BeO (F-43m, #216), ε_biax = +1.5% in the (001) plane by r2SCAN (remark: without LO-TO splitting) => top zone-centre optical mode 683 cm-1; vs measured: unstrained BeO (bromellite, P63mc): highest zone-centre phonon = 1097 cm⁻¹ (Raman)
AgTlGeCl6 (P312) by PBEsol => lowest zone-centre optic mode frequency (negative when imaginary) 11.66 cm-1
GaZn3ScS6 (R3m, #160) by r2SCAN => heat of formation -1.2 eV/atom
HfLaMg6 (P4/mmm, #123) by r2SCAN => electron-phonon resistivity at 300 K 29 micro-ohm cm